{"compound": "single gas-phase pair of neutral Mn and Xe atoms", "system": "lowest electronic state found, relative to the separated-atom limit", "method": "scalar-relativistic r2SCAN", "remark": "not checked against measurements", "interaction potential at an internuclear distance of 0.3 Å [eV]": 8416.5, "interaction potential at an internuclear distance of 0.35 Å [eV]": 5694.6, "interaction potential at an internuclear distance of 0.4 Å [eV]": 4002.7, "interaction potential at an internuclear distance of 0.45 Å [eV]": 2883.8, "interaction potential at an internuclear distance of 0.5 Å [eV]": 2078.4, "interaction potential at an internuclear distance of 0.6 Å [eV]": 1121.7}
{"compound": "asymmetric 40.5° grain boundary (5 -14 3)/(-5 -13 6) (Σ23) in CsCl-type NiAl", "method": "r2SCAN + Landauer transport", "remark": "this method missed its lab check on pure metals' clean boundaries", "RA product [fΩ m²]": 0.794, "mean probability of electron backscattering into the (5 1̄4 3) grain for incidence from that grain [%]": 44.1, "mean probability of electron backscattering into the (5̄ 1̄3 6) grain for incidence from that grain [%]": 45.4, "Landauer conductance per unit area [×10¹⁵ S/m²]": 0.5642}